crystal; case; method; E_ads,nl (nonlocal dispersion part of the adsorption energy) [eV]
F2-adsorbed hydroxylated α-Al2O3 (0001) surface, 15.3 bridging OH groups/nm²; coverage 0.73 per nm², reacted: split into F (on O) and HF (with H from the surface, unbound), 1 F-F bond opened; r²SCAN+rVV10; -0.13
Br2(ads) on clean Mo(110); coverage 0.89 per nm², reacted: split into 2 × Br (on Mo), 1 Br-Br bond opened; r²SCAN+rVV10; -0.40
SnCl4(ads) on clean Cu(111); coverage 1.14 per nm², reacted: split into SnCl2 (on Cu) and 2 × Cl (on Cu), 2 Sn-Cl bonds opened; r²SCAN+rVV10; -0.82
SiH3(NEt2) adsorbed on bare Ru(0001); coverage 0.99 per nm², reacted: split into SiC4H10N (on Ru) and 3 × H (on Ru), 2 Si-H and 1 C-H bonds opened; r²SCAN+rVV10; -0.87